Simulation summary

With r2SCAN+rVV10, we obtain for rhombohedral Bi$_3$InO$_6$ (bismuth indium oxide) (R-3) a density of 8.57 g/cm³, an energy above competing phases of 67 meV/atom and a cohesive energy of 4.16 eV/atom.
With DFT (r2SCAN), we obtain for La5Tl2Bi2 (Cmce) a density of 8.08 g/cm³, an energy above competing phases of -5 meV/atom, a cohesive energy of 4.02 eV/atom and a states at Fermi level of 0.65 per eV per atom.